{"formula": "antifluorite Na2S", "sg": "No. 225", "case": "-1.5% isotropic strain within the (110) plane", "xc": "MACE-MPA-0 (machine-learned potential)", "E_strained − E_unstrained [meV atom⁻¹]": 2.297, "half-trace of the in-plane stress tensor (compression negative) [GPa]": -1.055}